With harmonic transition-state theory on RPBE//rev-vdW-DF2, we obtain for the reaction Mo((CH3)3CN)2(CH3)Cl* → Mo((CH3)3CN)2Cl* + CH3* on Mo(110) (remark: further bonds break past the saddle) a base-10 logarithm of the per-site reverse rate constant in s⁻¹ at 300 °C and unit coverages of 4.7.
With a collision-limit estimate on CCSD(T)//PBE0-D3(BJ), we obtain for the gas-phase reaction BH2(SiH3) → BH2 + SiH3 (remark: not checked against measurements) an upper-limit estimate of log10(k∞ / s⁻¹) at T = 200 °C of -21.8, an upper-limit estimate of log10(k∞ / s⁻¹) at T = 300 °C of -15.0 and an upper-limit estimate of log10(k∞ / s⁻¹) at T = 400 °C of -10.2.